According to r2SCAN+rVV10, rhombohedral Ag₃RbCs₂As₂ (space group R3̄m) has a net spin moment of 0.0 Bohr magnetons per atom.

According to rev-vdW-DF2, trigonal ZrTeSe (space group P3m1) has a net spin moment of 0.0 Bohr magnetons per atom.